Simulation summary

transition-state theory on rev-vdW-DF2//r2SCAN+rVV10 gives the reaction [C4H4N]* + MoO2Cl2 → Cl* + [C4H4N]MoO2Cl* at a full inhibitor layer of pyrrole (bound by pyrrole → C4H4N* + ½ H2; 3.9 per nm²), less one molecule per cell, on clean TiN (100) facet (at a gas pressure of 10 Pa, in a 1.78 nm² simulation cell) (remark: not checked against measurements; from a constrained structure, not a true saddle; in the adsorbed product the ligand only bridges to the surface; no saddle was found; the product can fall back, so it assumes a further step that takes 1 s; with estimated vibrations) a log10(r$_{net}$ / s⁻¹) per site at 250 °C, competing reactions neglected of 0.5, a log10(r$_{net}$ / s⁻¹) per site at 400 °C, competing reactions neglected of 0.4 and a log10(r$_{net}$ / s⁻¹) per site at 550 °C, competing reactions neglected of 0.3.

transition-state theory on r2SCAN+rVV10 predicts that the reaction C4H10O3P* → C4H10O2P* + O* at a full inhibitor layer of butylphosphonic acid (bound by BuPO3H2 → PC4H10O3* + ½ H2; 5.4 per nm²) on bare Cu(111) (1.48 nm² cell) (remark: this method missed its lab check on layers' densities and losses; faster ways of decomposing weren't searched; other bonds change too; the product can fall back, so it assumes a further step that takes 1 s; the products may lie far above their lowest places; with estimated vibrations) has a log10(r$_{net}$ / s⁻¹) per site at 150 °C, competing reactions neglected of -23.6, a log10(r$_{net}$ / s⁻¹) per site at 250 °C, competing reactions neglected of -19.2 and a log10(r$_{net}$ / s⁻¹) per site at 350 °C, competing reactions neglected of -16.1.

transition-state theory on r2SCAN+rVV10 gives the reaction Mo(CO)6 → Mo(CO)6* (between the inhibitors) at a full inhibitor layer of iodoethane (bound by EtI → C2H5* + I*; 2.6 per nm²) on clean Mo(110) (at a gas pressure of 10 Pa, in a 1.54 nm² simulation cell) (remark: not checked against measurements; from a constrained structure, not a true saddle; the inhibitors move aside, over an unknown barrier; the top is only an upper limit; the top may be a constrained point on the way into the layer; with estimated vibrations) a log10(r$_{net}$ / s⁻¹) per site at 150 °C, competing reactions neglected of 1.8, a log10(r$_{net}$ / s⁻¹) per site at 250 °C, competing reactions neglected of 0.8 and a log10(r$_{net}$ / s⁻¹) per site at 350 °C, competing reactions neglected of 0.2.

transition-state theory on HSE06-D3(BJ)//r2SCAN+rVV10 gives the reaction O-H* + GaMe3 → O-GaMe2* + CH4 (GaMe3 = trimethylgallium) at a full inhibitor layer of (dimethylamino)trimethylsilane (bound by SiMe3(NMe2) + H* → SiC3H9* + C2H7N; 2.5 per nm²), less one molecule per cell, on amorphous HfO$_2$ surface with an OH density of 6.7 nm⁻² (at a gas pressure of 10 Pa, in a 1.19 nm² simulation cell) (remark: not checked against measurements; one patch of a glass that a learned potential made; with estimated vibrations) a log10(r$_{net}$ / s⁻¹) per site at 150 °C, competing reactions neglected of 4.4, a log10(r$_{net}$ / s⁻¹) per site at 250 °C, competing reactions neglected of 4.3 and a log10(r$_{net}$ / s⁻¹) per site at 350 °C, competing reactions neglected of 3.8.

transition-state theory on rev-vdW-DF2//r2SCAN+rVV10 predicts that the reaction Ge-H* + MoOCl4 → Ge-(MoOCl4·H)* on H-passivated Ge(100)-2×1 with each dimer atom bonded to one H (at a gas pressure of 10 Pa, in a 1.28 nm² simulation cell) (remark: this method missed its lab check on sticking probabilities; a higher saddle may lie on the way; an electron probably moves on adsorption; the product can fall back, so it assumes a further step that takes 1 s; with estimated vibrations) has a log10(r$_{net}$ / s⁻¹) per site at 150 °C, competing reactions neglected of -12.3, a log10(r$_{net}$ / s⁻¹) per site at 250 °C, competing reactions neglected of -12.5, a log10(r$_{net}$ / s⁻¹) per site at 350 °C, competing reactions neglected of -12.6 and a log10(r$_{net}$ / s⁻¹) per site at 450 °C, competing reactions neglected of -12.7.

transition-state theory on optB88-vdW//r2SCAN+rVV10 predicts that the reaction [C4H7O]* + Ru(tmm)(CO)3 → [C4H7O]Ru(tmm)(CO)2* + CO (Ru(tmm)(CO)3 = tricarbonyl(trimethylenemethane)ruthenium) at a full inhibitor layer of butanal (bound by butanal → C4H7O* + ½ H2; 5.4 per nm²) on clean Pt(111) (at a gas pressure of 10 Pa, in a 1.67 nm² simulation cell) (remark: not checked against measurements; from a constrained structure, not a true saddle; the final products' energy is unknown; the reference layer relaxed to a lower form; with estimated vibrations) has a log10(r$_{net}$ / s⁻¹) per site at 150 °C, competing reactions neglected of -48.2, a log10(r$_{net}$ / s⁻¹) per site at 250 °C, competing reactions neglected of -39.3 and a log10(r$_{net}$ / s⁻¹) per site at 350 °C, competing reactions neglected of -33.3.

transition-state theory on optB88-vdW//r2SCAN+rVV10 gives the reaction CoCp(CO)2 → Co(C5H5)(CO)* + CO* (CoCp(CO)2 = dicarbonyl(cyclopentadienyl)cobalt) at a full inhibitor layer of aniline (bound by aniline → C6H6N* + ½ H2; 2.0 per nm²) on clean Co(0001) (at a gas pressure of 10 Pa, in a 1.47 nm² simulation cell) (remark: not checked against measurements; from a constrained structure, not a true saddle; the inhibitors move aside, over an unknown barrier; the top may be a constrained point on the way into the layer; with estimated vibrations) a log10(r$_{net}$ / s⁻¹) per site at 150 °C, competing reactions neglected of 2.3, a log10(r$_{net}$ / s⁻¹) per site at 250 °C, competing reactions neglected of 1.6 and a log10(r$_{net}$ / s⁻¹) per site at 350 °C, competing reactions neglected of 1.2.

transition-state theory on HSE06-D3(BJ)//r2SCAN+rVV10 gives the reaction C4H12NOSi* + H2 → C4H13NOSi + H* at a full inhibitor layer of bis(dimethylamino)dimethylsilane (bound by SiMe2(NMe2)2 + H* → SiC4H12N* + C2H7N; 2.8 per nm²) on wurtzite CoO(0001) with 5.7 bridging OH per nm² (a model of cobalt's native oxide) (1.40 nm² cell, gas at 10 Pa) (remark: r2SCAN+rVV10 missed its lab check on layers' densities and losses) a log10(r$_{net}$ / s⁻¹) per site at 150 °C, competing reactions neglected of -11.0, a log10(r$_{net}$ / s⁻¹) per site at 250 °C, competing reactions neglected of -7.0, a log10(r$_{net}$ / s⁻¹) per site at 350 °C, competing reactions neglected of -4.3 and a log10(r$_{net}$ / s⁻¹) per site at 450 °C, competing reactions neglected of -2.7.

transition-state theory on optB88-vdW//r2SCAN+rVV10 gives the reaction O-H* + Ru(EtCp)(NC4H4) → O-Ru(NC4H4)* + EtCpH (Ru(EtCp)(NC4H4) = (ethylcyclopentadienyl)(pyrrolyl)ruthenium) on amorphous Ta$_2$O$_5$ surface with an OH density of 4.7 nm⁻² (at a gas pressure of 10 Pa, in a 1.27 nm² simulation cell) (remark: r2SCAN+rVV10 missed its lab check on sticking probabilities; one patch of a glass that a learned potential made; the slab has a lower form) a log10(r$_{net}$ / s⁻¹) per site at 250 °C, competing reactions neglected of -10.5, a log10(r$_{net}$ / s⁻¹) per site at 350 °C, competing reactions neglected of -6.0 and a log10(r$_{net}$ / s⁻¹) per site at 450 °C, competing reactions neglected of -3.6.

transition-state theory on r2SCAN+rVV10 gives the reaction Co(C5H5)* + H2 → CoH* + CpH on amorphous Si3N4 with 4.3 NH2 and 4.3 NH per nm², carrying the product of N-H* + CoCp2 → N-Co(C5H5)* + CpH (at a gas pressure of 10 Pa, in a 1.16 nm² simulation cell) (remark: not checked against measurements; a bond of the adsorbed molecule is much longer than in the gas; includes a rearrangement of the surface; its edge-sharing tetrahedra may be unusually reactive; one patch of a glass that a learned potential made; the precursor's own reaction is doubtful; the reference surface relaxed to a lower form; the slab has a lower form) a log10(r$_{net}$ / s⁻¹) per site at 150 °C, competing reactions neglected of -10.1, a log10(r$_{net}$ / s⁻¹) per site at 250 °C, competing reactions neglected of -6.8, a log10(r$_{net}$ / s⁻¹) per site at 350 °C, competing reactions neglected of -4.6 and a log10(r$_{net}$ / s⁻¹) per site at 450 °C, competing reactions neglected of -3.0.

transition-state theory on rev-vdW-DF2//r2SCAN+rVV10 predicts that the reaction TiI4 → TiI3* + I* at a full inhibitor layer of butanethiol (bound by BuSH → C4H9S* + ½ H2; 5.7 per nm²) on clean Ru(0001) (at a gas pressure of 10 Pa, in a 1.57 nm² simulation cell) (remark: not checked against measurements; from a constrained structure, not a true saddle; its electronic state is in doubt; the final products' energy is unknown; the inhibitors move aside, over an unknown barrier; the top may be a constrained point on the way into the layer; with estimated vibrations) has a log10(r$_{net}$ / s⁻¹) per site at 250 °C, competing reactions neglected of -36.8, a log10(r$_{net}$ / s⁻¹) per site at 400 °C, competing reactions neglected of -28.8 and a log10(r$_{net}$ / s⁻¹) per site at 550 °C, competing reactions neglected of -23.7.

transition-state theory on r2SCAN+rVV10 predicts that the reaction Ru(dmbd)(CO)3 → C9H9O3Ru* + H* (by C-H scission, on the surface's metal atoms; Ru(dmbd)(CO)3 = tricarbonyl(2,3-dimethylbutadiene)ruthenium) on bare cubic TaN(100), distorted (1.54 nm² cell, gas at 10 Pa) (remark: this method missed its lab check on sticking probabilities; a structure isn't fully relaxed; assumes that the H is carried off; includes a rearrangement of the surface; its electronic state is in doubt; other bonds change too; the adsorbed molecule has a nearly broken bond; the ideal slab's distortion is peculiar to this cell; with estimated vibrations) has a log10(r$_{net}$ / s⁻¹) per site at 150 °C, competing reactions neglected of -0.9, a log10(r$_{net}$ / s⁻¹) per site at 250 °C, competing reactions neglected of 1.8, a log10(r$_{net}$ / s⁻¹) per site at 350 °C, competing reactions neglected of 3.6 and a log10(r$_{net}$ / s⁻¹) per site at 450 °C, competing reactions neglected of 4.0.

transition-state theory on ωB97M-V//r2SCAN+rVV10 gives the reaction O-H* + MoO2(acac)2 → O-MoO2(acac)* + Hacac (MoO2(acac)2 = bis(acetylacetonato)dioxomolybdenum) at a full inhibitor layer of bis(dimethylamino)dimethylsilane (bound by SiMe2(NMe2)2 + H* → SiC4H12N* + C2H7N; 1.8 per nm²) on amorphous Al$_2$O$_3$ surface with an OH density of 7.2 nm⁻² (at a gas pressure of 10 Pa, in a 1.11 nm² simulation cell) (remark: not checked against measurements; a higher saddle may lie on the way; an unconfirmed saddle; crowded by its periodic images; one patch of a glass that a learned potential made; the slab has a lower form; with estimated vibrations) a log10(r$_{net}$ / s⁻¹) per site at 150 °C, competing reactions neglected of -4.7, a log10(r$_{net}$ / s⁻¹) per site at 250 °C, competing reactions neglected of -4.7 and a log10(r$_{net}$ / s⁻¹) per site at 350 °C, competing reactions neglected of -4.7.

transition-state theory on optB88-vdW//r2SCAN+rVV10 gives the reaction C4H9S* → C4H8 + SH* at a full inhibitor layer of butanethiol (bound by BuSH → C4H9S* + H*; 2.5 per nm²) on clean TiC (100) facet (slab cell with a surface area of 1.21 nm²) (remark: r2SCAN+rVV10 missed its lab check on layers' densities and losses; the loss may only thin the layer) a log10(r$_{net}$ / s⁻¹) per site at 150 °C, competing reactions neglected of 0.4, a log10(r$_{net}$ / s⁻¹) per site at 250 °C, competing reactions neglected of 3.1, a log10(r$_{net}$ / s⁻¹) per site at 350 °C, competing reactions neglected of 4.9 and a log10(r$_{net}$ / s⁻¹) per site at 450 °C, competing reactions neglected of 6.3.

transition-state theory on r2SCAN+rVV10 predicts that the reaction Ru(tmm)(CO)3 → Ru(tmm)(CO)2* + CO* (Ru(tmm)(CO)3 = tricarbonyl(trimethylenemethane)ruthenium) at a full inhibitor layer of butanethiol (bound by BuSH → C4H9S* + ½ H2; 6.1 per nm²) on bare W(110) (1.48 nm² cell, gas at 10 Pa) (remark: not checked against measurements; from a constrained structure, not a true saddle; the final products' energy is unknown; the inhibitors move aside, over an unknown barrier; the top may be a constrained point on the way into the layer; with estimated vibrations) has a log10(r$_{net}$ / s⁻¹) per site at 150 °C, competing reactions neglected of -68.4, a log10(r$_{net}$ / s⁻¹) per site at 250 °C, competing reactions neglected of -56.0 and a log10(r$_{net}$ / s⁻¹) per site at 350 °C, competing reactions neglected of -47.5.

transition-state theory on r2SCAN+rVV10 gives the reaction O-H* + Ru(EtCp)2 → O-Ru(EtCp)* + EtCpH (Ru(EtCp)2 = bis(ethylcyclopentadienyl)ruthenium) at a full inhibitor layer of pyridine (bound by pyridine → pyridine*; 1.9 per nm²) on model Ru native oxide: disordered RuO$_2$ overlayer on Ru(0001), 3.8 OH per nm² (at a gas pressure of 10 Pa, in a 1.57 nm² simulation cell) (remark: not checked against measurements; an unconfirmed saddle; one patch of a glass that a learned potential made; the reference layer relaxed to a lower form; the separated products may be too high; with estimated vibrations) a log10(r$_{net}$ / s⁻¹) per site at 150 °C, competing reactions neglected of -9.0, a log10(r$_{net}$ / s⁻¹) per site at 250 °C, competing reactions neglected of -7.6 and a log10(r$_{net}$ / s⁻¹) per site at 350 °C, competing reactions neglected of -6.7.

transition-state theory on r2SCAN+rVV10 gives the reaction Si(OH)(OtBu)3 → C12H27O4Si* + H* (by O-H scission, and then H2O leaves to the gas; Si(OH)(OtBu)3 = tris(tert-butoxy)(hydroxy)silane) at a full inhibitor layer of (dimethylamino)trimethylsilane (bound by SiMe3(NMe2) + H* → SiC3H9* + C2H7N; 2.8 per nm²) on amorphous SiO$_2$ surface with an OH density of 4.1 nm⁻² (at a gas pressure of 10 Pa, in a 1.45 nm² simulation cell) (remark: not checked against measurements; a higher saddle may lie on the way; an unconfirmed saddle; one patch of a glass that a learned potential made; the slab has a lower form; with estimated vibrations) a log10(r$_{net}$ / s⁻¹) per site at 150 °C, competing reactions neglected of -29.1, a log10(r$_{net}$ / s⁻¹) per site at 250 °C, competing reactions neglected of -24.4 and a log10(r$_{net}$ / s⁻¹) per site at 350 °C, competing reactions neglected of -21.1.

transition-state theory on optB88-vdW//r2SCAN+rVV10 gives the reaction MoH2(PhEt)* + H2 → MoH2(H2)* + PhEt on Si(100)-(2×1), with one H on each dimer atom, carrying the product of Mo(PhEt)2 → Mo(PhEt)* + PhEt (with further changes of bonds) (1.18 nm² cell, gas at 10 Pa) (remark: not checked against measurements; a lower path may exist; a structure isn't fully relaxed; the adsorbed product is no minimum; the precursor's own reaction is doubtful; the products lie above the transition state) a log10(r$_{net}$ / s⁻¹) per site at 150 °C, competing reactions neglected of -25.0, a log10(r$_{net}$ / s⁻¹) per site at 250 °C, competing reactions neglected of -18.6, a log10(r$_{net}$ / s⁻¹) per site at 350 °C, competing reactions neglected of -14.2 and a log10(r$_{net}$ / s⁻¹) per site at 450 °C, competing reactions neglected of -11.1.

transition-state theory on optB88-vdW//r2SCAN+rVV10 predicts that the reaction MoF6 → MoF4* + F* + F* (in which further bonds part too) on bare W-terminated WC(0001) (at a gas pressure of 10 Pa, in a 0.88 nm² simulation cell) (remark: r2SCAN+rVV10 missed its lab check on sticking probabilities; a higher saddle may lie on the way; an upper limit; no saddle was found; other bonds change too) has a log10(r$_{net}$ / s⁻¹) per site at 150 °C, competing reactions neglected of 4.2, a log10(r$_{net}$ / s⁻¹) per site at 250 °C, competing reactions neglected of 4.2, a log10(r$_{net}$ / s⁻¹) per site at 350 °C, competing reactions neglected of 4.2 and a log10(r$_{net}$ / s⁻¹) per site at 450 °C, competing reactions neglected of 4.1.

transition-state theory on r2SCAN+rVV10 gives the reaction O-H* + MoCl5 → O-MoCl4* + HCl at a full inhibitor layer of ethanol (bound by EtOH + OH* → C2H5O* + H2O; 4.5 per nm²), less one molecule per cell, on hydroxylated monoclinic ZrO$_2$($\bar{1}$11) with 4.5 bridging OH nm⁻² (at a gas pressure of 10 Pa, in a 1.33 nm² simulation cell) (remark: not checked against measurements; with estimated vibrations) a log10(r$_{net}$ / s⁻¹) per site at 250 °C, competing reactions neglected of 4.1, a log10(r$_{net}$ / s⁻¹) per site at 400 °C, competing reactions neglected of 4.1 and a log10(r$_{net}$ / s⁻¹) per site at 550 °C, competing reactions neglected of 4.0.

transition-state theory on ωB97M-V//r2SCAN+rVV10 gives the reaction MoO2(acac)* + H2 → MoHO(OH)(acac)* on amorphous MoO3 with 4.1 OH per nm² (a model of molybdenum's native oxide), carrying the product of O-H* + MoO2(acac)2 → O-MoO2(acac)* + Hacac (at a gas pressure of 10 Pa, in a 1.46 nm² simulation cell) (remark: not checked against measurements; a structure isn't fully relaxed; one patch of a glass that a learned potential made; the precursor's own reaction is doubtful; the product can fall back, so it assumes a further step that takes 1 s; with estimated vibrations) a log10(r$_{net}$ / s⁻¹) per site at 150 °C, competing reactions neglected of -18.9, a log10(r$_{net}$ / s⁻¹) per site at 250 °C, competing reactions neglected of -15.6, a log10(r$_{net}$ / s⁻¹) per site at 350 °C, competing reactions neglected of -14.7 and a log10(r$_{net}$ / s⁻¹) per site at 450 °C, competing reactions neglected of -14.1.

transition-state theory on optB88-vdW//r2SCAN+rVV10 predicts that the reaction O-[C5H13O2Si]* + HfCl4 → O-HfCl3* + [C5H13O2Si]Cl at a full inhibitor layer of trimethoxy(propyl)silane (bound by Si(nPr)(OMe)3 + H* → SiC5H13O2* + CH4O; 2.0 per nm²) on amorphous WO3 with 4.1 OH per nm² (a model of tungsten's native oxide) (1.46 nm² cell, gas at 10 Pa) (remark: not checked against measurements; from a constrained structure, not a true saddle; one patch of a glass that a learned potential made; the separated products may be too high; with estimated vibrations) has a log10(r$_{net}$ / s⁻¹) per site at 150 °C, competing reactions neglected of -20.1, a log10(r$_{net}$ / s⁻¹) per site at 250 °C, competing reactions neglected of -16.4 and a log10(r$_{net}$ / s⁻¹) per site at 350 °C, competing reactions neglected of -13.8.

transition-state theory on rev-vdW-DF2//r2SCAN+rVV10 gives the reaction HfCl4 → HfCl3* + Cl* at a full inhibitor layer of aniline (bound by aniline + OH* → C6H6N* + H2O; 3.3 per nm²) on hydroxylated hexagonal La$_2$O$_3$(0001) slab with a surface OH concentration of 10.0 nm⁻² (at a gas pressure of 10 Pa, in a 1.20 nm² simulation cell) (remark: not checked against measurements; a surface atom is drawn up, over an unknown barrier; from a constrained structure, not a true saddle; other bonds change too; the product can fall back, so it assumes a further step that takes 1 s; the slab has a lower form; the surface has many forms, and lower ones may exist; the top may be a constrained point on the way into the layer; with estimated vibrations) a log10(r$_{net}$ / s⁻¹) per site at 150 °C, competing reactions neglected of -5.3, a log10(r$_{net}$ / s⁻¹) per site at 250 °C, competing reactions neglected of -5.2 and a log10(r$_{net}$ / s⁻¹) per site at 350 °C, competing reactions neglected of -6.5.

transition-state theory on r2SCAN+rVV10 predicts that the reaction [C2H5O]* + HfCl4 → Cl* + [C2H5O]HfCl3 at a full inhibitor layer of ethanol (bound by EtOH + OH* → C2H5O* + H2O; 5.6 per nm²), less one molecule per cell, on Cu$_2$O(100) with 5.6 bridging OH/nm² (model of native copper oxide) (at a gas pressure of 10 Pa, in a 1.43 nm² simulation cell) (remark: not checked against measurements; from a constrained structure, not a true saddle; in the adsorbed product the ligand only bridges to the surface; other bonds change too; the top may be a constrained point on the way into the layer; with estimated vibrations) has a log10(r$_{net}$ / s⁻¹) per site at 150 °C, competing reactions neglected of -0.3, a log10(r$_{net}$ / s⁻¹) per site at 250 °C, competing reactions neglected of -0.3 and a log10(r$_{net}$ / s⁻¹) per site at 350 °C, competing reactions neglected of -0.3.

transition-state theory on optB88-vdW//r2SCAN+rVV10 predicts that the reaction O-[C3H9Si]* + Hf(NMe2)4 → O-Hf(NMe2)3* + [C3H9Si]NMe2 (Hf(NMe2)4 = tetrakis(dimethylamido)hafnium) at a full inhibitor layer of (dimethylamino)trimethylsilane (bound by SiMe3(NMe2) + H* → SiC3H9* + C2H7N; 3.3 per nm²) on Si$_{0.5}$Ge$_{0.5}$(100):OH,H with OH on Si and H on Ge in each dimer, alternating sides along the row (at a gas pressure of 10 Pa, in a 1.22 nm² simulation cell) (remark: not checked against measurements; from a constrained structure, not a true saddle; one random arrangement of the alloy; the final products' energy is unknown; with estimated vibrations) has a log10(r$_{net}$ / s⁻¹) per site at 150 °C, competing reactions neglected of -37.7, a log10(r$_{net}$ / s⁻¹) per site at 250 °C, competing reactions neglected of -31.7 and a log10(r$_{net}$ / s⁻¹) per site at 350 °C, competing reactions neglected of -27.6.

transition-state theory on r2SCAN+rVV10 predicts that the reaction Ru(EtCp)2 → Ru(EtCp)* + EtCp* (Ru(EtCp)2 = bis(ethylcyclopentadienyl)ruthenium) on OH-terminated wurtzite ZnO(0001) with a bridging hydroxyl density of 5.6 nm⁻² (at a gas pressure of 10 Pa, in a 1.08 nm² simulation cell) (remark: this method missed its lab check on sticking probabilities; crowded by its periodic images; the polar slab has an unscreened field; the product can fall back, so it assumes a further step that takes 1 s; the saddle covers only part of the step) has a log10(r$_{net}$ / s⁻¹) per site at 150 °C, competing reactions neglected of -6.3, a log10(r$_{net}$ / s⁻¹) per site at 250 °C, competing reactions neglected of -7.1, a log10(r$_{net}$ / s⁻¹) per site at 350 °C, competing reactions neglected of -8.2 and a log10(r$_{net}$ / s⁻¹) per site at 450 °C, competing reactions neglected of -8.9.